{"formula": "HfF4 in amorphous form", "case": "ligand transfer F* + SiHCl(CH3)2 → Cl* + SiHF(CH3)2, which hands Cl to a top Hf atom (originally bonded to 6 F), periodic surface cell, 1.39 nm² in area", "xc": "r²SCAN+rVV10", "remark": "one site of one small amorphous model", "new Cl–Hf bond length in the product [Å]": 2.32}
{"formula": "fluorinated (-111) surface of monoclinic HfO2 with 18.3 F atoms per nm²", "case": "ligand transfer F* + GaCl3 → Cl* + GaFCl2, which hands Cl to a top Hf atom (originally bonded to 5 F and 3 O), periodic surface cell, 1.31 nm² in area", "xc": "r²SCAN+rVV10", "remark": "other bonds change too; the starting site has a lower form; the surface is metastable, as it has a lower form", "new Cl–Hf bond length in the product [Å]": 2.35}